According to mBEEF, Be1 Mg3 O4 [P6_3mc] has an electron effective mass m* of 0.44 m₀.
At the PBEsol level, ordered SrSe0.25Te0.75 [Cmmm] (remark: doubtful) shows an electron effective mass m* of 0.34 m₀.
According to optB88-vdW, SrLiAs [P63/mmc] has an electron effective mass m* of 0.40 m₀.
According to r2SCAN, B1 Cl2 Cs1 O3 Zn2 [R32] has an electron effective mass m* of 0.49 m₀.
At the WC level, strontium hexafluorotitanate [Fm-3m] (remark: doubtful) shows an electron effective mass m* of 5.05 m₀.
At the r2SCAN level, NaAg3ZrS4 [P-43m] shows an electron effective mass m* of 0.35 m₀.
At the r2SCAN level, ordered Ga0.8Al0.2Sb [I-4] shows an electron effective mass m* of 0.04 m₀.
According to rSCAN, ordered Mg0.75Hg0.25Se0.5Te0.5 [R3m] has an electron effective mass m* of 0.12 m₀.
At the r2SCAN level, N6 Sc5 Y1 [P2/m] (remark: doubtful) shows an electron effective mass m* of 0.23 m₀.
At the LDA level, Ca2 Mg1 Se3 [Cc] shows an electron effective mass m* of 0.26 m₀.
At the r2SCAN+D3(BJ)-ATM level, Cs2K2AgAuSb2 [P-1] shows an electron effective mass m* of 0.36 m₀.
According to PBEsol, magnesium pyrovanadate [C2/m] (remark: doubtful) has an electron effective mass m* of 2.25 m₀.